First-principles data

[rev-vdW-DF2] PEt3 adsorbed on bare Cu(111), associative (non-dissociative) adsorption at 0.67 nm⁻²: shortest bond from adsorbate P to surface Cu = 2.29 Å